Calculated properties

formula & symmetry & case & functional & remark & result \\
\hline
PbSi3C2Ge2 & P3m1 & - & GGA-PBE & - & average DOS within approximately ±0.2 eV of the Fermi level 0.186 states/eV per atom \\
YAlS$_3$ & Pm$\bar{3}$m, cubic & under 2.5 GPa pressure & GGA-PBE & - & average DOS within approximately ±0.2 eV of the Fermi level 0.108 states/eV per atom \\
beta-MnB & - & non-spin-polarized & GGA-PBEsol & - & average DOS within approximately ±0.2 eV of the Fermi level 1.205 states/eV per atom \\
RhCoAl2 & P4/mmm & - & GGA-PBEsol & - & average DOS within approximately ±0.2 eV of the Fermi level 0.381 states/eV per atom; average v$_F$ 3.732 10⁵ m/s \\
TaTiRu$_2$ & P4/mmm, tetragonal & - & GGA-PBE & doubtful & average DOS within approximately ±0.2 eV of the Fermi level 0.876 states/eV per atom \\
Hf1 Nb1 O4 & P$\bar{4}$m2, tetragonal & at 3 GPa & GGA-PBE & - & average DOS within approximately ±0.2 eV of the Fermi level 0.663 states/eV per atom \\
BaPd$_2$P$_2$ & P4/mmm, tetragonal & with the lattice vectors of BaPd$_2$As$_2$ & GGA-PBE & - & average DOS within approximately ±0.2 eV of the Fermi level 0.270 states/eV per atom \\
KTiPBr & R3m, rhombohedral & - & GGA-PBE & - & average DOS within approximately ±0.2 eV of the Fermi level 0.497 states/eV per atom; average v$_F$ 0.936 10⁵ m/s; degree of spin polarisation around E$_F$ 95.65 %; largest on-site spin moment 0.757 μ_B \\